First-principles data

r²SCAN shifted to the HSE06 gap predicts that Cu2O(SeO3) (space group P213) has a refractive index in the long-wavelength limit of 2.04, a high-frequency dielectric constant ε∞ of 4.14, an index of refraction n for 589 nm light of 2.11, an Abbe number of 17, a photon energy hν at the 1 per micron onset of direct absorption of 3.64 eV and a calculated absorption onset relative to the band gap of 0.00 eV.
r²SCAN shifted to the HSE06 gap predicts that Na4VO4(OH) (space group Pnma, No. 62) has a refractive index in the long-wavelength limit of 1.69, a high-frequency dielectric constant ε∞ of 2.84, an index of refraction n for 589 nm light of 1.72, a birefringence in the long-wavelength limit of 0.009, a birefringence Δn at 589 nm of 0.009 and an Abbe number of 32.
r²SCAN shifted to the HSE06 gap predicts that BaNb3O7N (space group Cm, No. 8) has a refractive index in the long-wavelength limit of 2.17, a high-frequency dielectric constant ε∞ of 4.72, an index of refraction n for 589 nm light of 2.25, a birefringence in the long-wavelength limit of 0.124, a birefringence Δn at 589 nm of 0.138 and a photon energy hν at the 1 per micron onset of direct absorption of 3.34 eV.
r²SCAN+rVV10 shifted to the HSE06 gap gives TlMgAuSe2 (space group P2/c) a refractive index in the long-wavelength limit of 2.70, a high-frequency dielectric constant ε∞ of 7.29, an index of refraction n for 589 nm light of 3.00, a birefringence in the long-wavelength limit of 0.227, a birefringence Δn at 589 nm of 0.256 and a photon energy hν at the 1 per micron onset of direct absorption of 2.24 eV.